First-principles data

At the TPSS level, Mn2CoPt (P4/mmm) shows a mean atomic volume of 13.1 Å³ per atom.
At the MACE-MPA-0 (machine-learned potential) level, AuCu3Sn4 (P2/m) (biaxially strained by +1% in the (001) plane) shows a mean atomic volume of 20.7 Å³ per atom.
According to PET-MAD-S 1.6 (machine-learned potential), B2NP (R3m) (biaxially strained by +0.8% in the (11-20) plane) has a mean atomic volume of 8.9 Å³ per atom.
At the LDA+U level, Li3AgO3 (P42/mnm) shows a mean atomic volume of 10.2 Å³ per atom.
According to DFT-PBE, CoSbO4 (I-4m2) has a mean atomic volume of 12.0 Å³ per atom.
According to rev-vdW-DF2, BaSnCO (P3m1) has a mean atomic volume of 20.7 Å³ per atom.
According to PET-OMat-S (machine-learned potential), Cr2Nb2C3Si (P3m1) (biaxially strained by +1% in the (0001) plane) has a mean atomic volume of 11.4 Å³ per atom.
According to DFT-r2SCAN, Ta2VNb3C6 (C2/m) (biaxially strained by +0.75% in the (100) plane) has a mean atomic volume of 11.0 Å³ per atom.
According to CHGNet 0.3.0 (machine-learned potential), MgBe2As2 (P-3m1) has a mean atomic volume of 16.2 Å³ per atom.
According to PET-OMAD-S (machine-learned potential), MgZnO2 (Cm) (-0.75% uniaxial strain along [100]) has a mean atomic volume of 11.8 Å³ per atom.
According to DFT (LDA), ScInN2 (C2/m) (+1% biaxial strain in the (001) plane) has a mean atomic volume of 11.8 Å³ per atom.
At the GFN1-xTB (tight binding) level, TiVCN (P4/mmm) shows a mean atomic volume of 8.8 Å³ per atom.
At the rVV10 level, GaB2N2P (Cm) shows a mean atomic volume of 13.8 Å³ per atom.
According to DFT-r2SCAN, MoWO5 (Amm2) has a mean atomic volume of 13.1 Å³ per atom.
According to BLYP, Ti2MoRu3Si3 (Amm2) has a mean atomic volume of 15.1 Å³ per atom.
At the CHGNet 0.3.0+D3(BJ) (machine-learned potential) level, AlBNP (P-6m2) (-2% [11-20] uniaxial strain) shows a mean atomic volume of 14.7 Å³ per atom.